First-principles data

WC gives SrAgAuSiTe3Se (#1) (remark: doubtful: it includes the strain energy of another functional's geometry) a formation energy of -0.42 eV/atom. DFT-PBEsol predicts that VSn (#198) has a formation energy of 0.03 eV/atom. PET-OMat-S (machine-learned potential) gives Sc8Mn3SnN2 (#38) a formation energy of -0.41 eV/atom. SOGGA predicts that FeB-type zirconium monogermanide has a formation energy of -0.95 eV/atom. r2SCAN+D3(BJ) gives TaNb2WSe8 (#25) a formation energy of -0.87 eV/atom. rVV10 predicts that AuPd4In (#65) (remark: doubtful: it includes the strain energy of another functional's geometry) has a formation energy of -0.25 eV/atom. PET-OMat-S (machine-learned potential) predicts that Cd2LuPt (#63) has a formation energy of -0.62 eV/atom. DFT-PBEsol gives ordered Sr0.5Ca0.5PbTe2 (#74) (Imma order with 46% unlike pairs) a formation energy of -0.99 eV/atom.